Computed values

With HSE06, we obtain for Ag substituting for Pd (4-fold site) in Sc2IrPd3Si4 (C222) (1 in 9) a substitution energy E_sub of 2.35 eV. Calculations on a scandium dopant on a tantalum site in Ta2O5 (tantalum pentoxide) (Cmmm) (sublattice concentration 1/12) with r2SCAN yield a substitution energy E_sub of 3.53 eV. Calculations on a zinc dopant on an iron site (site 1 of 4) in Pt2CoFe9 (P4/mmm) (sublattice concentration 1/18) with r2SCAN yield a substitution energy E_sub of 0.10 eV. Calculations on a fluorine dopant on a nitrogen site (next to 2 Hf and 4 Ti) in Ti7HfC2N2 (Pmm2) (sublattice concentration 1/6) with SevenNet-0 (machine-learned potential) yield a substitution energy E_sub of 1.34 eV. Calculations on a thallium dopant on an indium site (4-fold site) in brownmillerite barium indate (sublattice concentration 1/8) with PBEsol yield a substitution energy E_sub of 2.00 eV. With HSE06+D3(BJ), we obtain for an arsenic dopant on a sulfur site (site 2 of 2) in W3TaS2Se6 (P3m1) (sublattice concentration 1/6) (remark: doubtful: it includes the strain energy of another functional's geometry) a substitution energy E_sub of 2.20 eV. Calculations on Mn substituting for Ni in Ni2Zn3Ge (Fd-3m) (1 in 8) with PET-OMat-S (machine-learned potential) yield a substitution energy E_sub of 0.75 eV. Calculations on an arsenic dopant on a phosphorus site (site 2 of 2) in ZrP (zirconium monophosphide) (R3m) (sublattice concentration 1/14) with PBEsol yield a substitution energy E_sub of 0.80 eV. Calculations on a cadmium dopant on a silver site in AgLa2P2O (C2/m) (sublattice concentration 1/6) with PET-OMAD-S (machine-learned potential) yield a substitution energy E_sub of 0.38 eV. Calculations on a nickel dopant on a cobalt site (6-fold site) in Co7Hf4Ge6 (Im-3m) (sublattice concentration 1/14) with r2SCAN+rVV10 yield a substitution energy E_sub of 0.06 eV. With PET-OMat-S (machine-learned potential), we obtain for a zirconium dopant on a copper site in chalcopyrite copper indium sulfide (sublattice concentration 1/8) a substitution energy E_sub of 0.28 eV. With r2SCAN, we obtain for an antimony dopant on a germanium site in half-Heusler NiZrGe (sublattice concentration 1/8) a substitution energy E_sub of 0.39 eV.